Computed values

Ac2O2(SO4) [C2/c] was studied in r²SCAN, where its density equals 7.13 g/cm³, its energy above competing phases equals -126 meV/atom and its cohesive energy equals 5.96 eV/atom. Au3NbSe4 [P-43m] was studied in HSE, where its computed band gap equals 1.33 eV. Li2PdO2 [Immm] was studied in r²SCAN, where its formation energy equals -1.50 eV/atom. YBiCl6 [R3] was studied in r2SCAN+rVV10, averaged at 300 K, where its mean hole mass equals 7.68 mₑ. Within effective-mass theory with HSE06 parameters and dopant level, GaAs at strain ε = +0.6% (Ge content 2.3×10¹³ cm⁻³) (remark: the next with an even envelope) is found to have a splitting to the next level of 20.1 meV. Er2MgNi2 [Cmmm] was studied in GGA-PBEsol, where its density equals 8.08 g/cm³ and its states at Fermi level equals 0.74 per eV per atom. Within r2SCAN+rVV10, phosphorus replacing sulfur in LuInS3 [Cmc21] is found to have a width of the defect's emission band at half its height, at 300 K of 0.40 eV and a defect's Huang-Rhys factor of 20.3. Br/Ge(111) at +1% strain was studied in LDA (remark: counted from the hydrogen-terminated face), where its added surface stress equals -0.740 N/m. Within GGA-PBE, the (20-21) surface plane of ThIr3B2 [P6/mmm] is found to have a surface energy of 1.81 J/m2. Within r2SCAN+rVV10, the (100) surface plane of LiY2Ru [Amm2] is found to have a surface energy of 0.75 J/m2. a stack of Pt3Ag on cobalt on rhodium (111) at T = 200 °C was studied in RPBE energies in a Boltzmann average over cells with 0 to 3 CO, where its CO coverage equals 0.00 ML. Within r²SCAN, the (130) surface plane of YAlSi [Cmcm] is found to have a work function of 3.86 eV. Al2O3: α-Al2O3 with 1 N added and 3 O removed, in charge state +1, structure f6ee39 was studied in PBEsol, where its energy from the start equals -0.24 eV. Within r2SCAN+rVV10, aluminum tantalate [Cmmm] is found to have a net magnetic moment of 0.00 μB/atom. V8C7 [Fm-3m] was studied in r2SCAN+rVV10, where its volume equals 9.3 Å³/atom. Within r2SCAN+rVV10, KCl3 [Pnma] is found to have a density of 2.29 g/cm³, an energy above competing phases of -34 meV/atom and a cohesive energy of 2.50 eV/atom.